| crystal | space group | theory | energy of formation [eV per atom] |
|---|---|---|---|
| Pt₂CuSn₄ | R3̄m, no. 166 | r2SCAN | -0.4 |
| Cs₂Bi₆O₃S₆Cl₂ | C2/m, no. 12 | r2SCAN | -1.0 |
| Sc₁₅N₁₇ | P4/nmm, no. 129 | r²SCAN+rVV10 | -2.1 |
| CsPdSe | P21/c | r2SCAN | -0.8 |
| Cu₂SiTe₃ | Cc, no. 9 | HSE06 | -0.2 |
| SmPdSn | Pnma, no. 62 | r2SCAN | -1.0 |
| Yb₆Cu₂₂Zn | Immm, no. 71 | r2SCAN | -0.2 |
| Ir₈Ge₇B | Pm, no. 6 | r2SCAN | -0.3 |